First-principles data

When Be₄P₆N₁₂Te (space group I4̄3m, no. 217) is calculated with DFT-HSE06, the Heyd–Scuseria–Ernzerhof (HSE06) bulk modulus B is 170 GPa, the modulus of rigidity from HSE06 is 113 GPa and the HSE06 Young's modulus is 277 GPa.

We ran DFT-HSE06 on Mg3Ti2O5 (space group R-3m) and found that its Heyd–Scuseria–Ernzerhof (HSE06) bulk modulus B is 204 GPa, its modulus of rigidity from HSE06 is 165 GPa and its HSE06 Young's modulus is 389 GPa.